We ran r²SCAN+rVV10 and r²SCAN on Ba3Si2As4 (C2/c) and found that its average ħω_LO is 18 meV. We ran HSE06 with spin–orbit coupling on p-type carriers in ZnBeS2 (#122) and found that its peak relaxation-time-normalized power factor at 300 K is 16 ×10¹⁰ W/(m K² s), its peak relaxation-time-normalized power factor at 600 K is 49 ×10¹⁰ W/(m K² s) and its peak relaxation-time-normalized power factor at 900 K is 86 ×10¹⁰ W/(m K² s).